DFT results

cubic elemental tantalum (Im$\bar{3}$m), [110] tensile deformation with full transverse and shear relaxation / r2SCAN meta-GGA (remark: past the first instability in r2SCAN) / interatomic distance for the most elongated Ta–Ta neighbor pair under 7.5% tensile strain: 2.970 Å